First-principles data

1. orthorhombic HfO2(100) on amorphous Al2O3, model's 2 O atoms bonded to two Al in the amorphous Al2O3 in a stack: PBEsol on HSE06 geometries (remark: atoms' shifts narrowly missed their lab check; one small model of the interface; the band offset between the layers probably has the wrong sign) mean initial-state O 1s binding-energy shift (relative to the mean line inside the orthorhombic HfO2) -1.29 eV, lowest initial-state O 1s binding-energy shift (relative to the mean line inside the orthorhombic HfO2) -1.38 eV, highest initial-state O 1s binding-energy shift (relative to the mean line inside the orthorhombic HfO2) -1.21 eV
2. CH₃CHCH on Ni/Si-terminated NiSi(111): rev-vdW-DF2 Bader charge on the adsorbate (net) -1.76 e, adsorption-induced work function shift Δφ for a surface area of 1.16 nm² per adsorbate -0.36 eV, ω_max of the adsorbate (harmonic) 2997 cm⁻¹
3. CH₃CHCHC adsorbed on Al-terminated γ-TiAl(110): r2SCAN+rVV10//rev-vdW-DF2 (remark: the same calculation in rev-vdW-DF2 missed its lab check; the slab's lower magnetic state isn't used) formation energy relative to CH₄(g) and H₂(g) 4.00 eV
4. InF₃ surface with (011̄2) orientation, reaction InCl2* + F* → In vacancy + InFCl2(g) at a top In atom (originally bonded to 6 F), surface area of 1.17 nm² per cell: ωB97M-V//r2SCAN+rVV10 (remark: not checked against measurements; a state may be metastable) E_des of the etch product 3.91 eV
5. substrate-free HfO₂ film 8 cation layers thick, cut parallel to the (011) plane of the monoclinic P21/c crystal, in-plane cell optimized, areas taken as A_0 (as cut), no surface passivation: r2SCAN on r2SCAN+rVV10 geometries (remark: not checked against measurements) surface energy (mean of both faces) 1.73 J m⁻², total energy relative to the bulk m-phase (P21/c) 502.3 meV per cation, absolute vacuum-level difference between the two surfaces 0.01 eV
6. rock salt titanium nitride, molybdenum-on-titanium substitution (MoTi): r2SCAN (remark: not checked against measurements) diagonal component of the isotropic elastic dipole tensor, P_11 = P_22 = P_33 (positive for lattice expansion) 2.0 eV
7. beta-silicon nitride (P6₃/m, #176), vacancy-magnesium pair (VN–MgSi), charge 0, spin 1/2, on the N site with 3 Si at a mean 1.73 Å, about Cs symmetry, nucleus: N with 3 Si at 1.69 to 1.75 Å, 1.69 Å from the atom with the most spin: HSE06 (remark: this charge is never the stable one) isotropic ¹⁴N hfcc 18.1 MHz, axial part b of the ¹⁴N hyperfine interaction (A∥ = a_iso + 2b) 3.31 MHz, ¹⁴N nuclear quadrupole coupling constant -2.03 MHz, asymmetry of the EFG tensor 0.14, N↑ − N↓ in the atom's Voronoi cell 0.065 electrons, s contribution to the site's PAW-sphere spin magnetisation 0.007 electrons
8. rhenium (P6₃/mmc, #194), one hydrogen atom captured by a single vacancy, nearest neighbors of H: 3 Re: r2SCAN d_min(H-Re) 1.91 angstrom, H–vacancy distance (vacancy on the nearest ideal Re site) 1.20 angstrom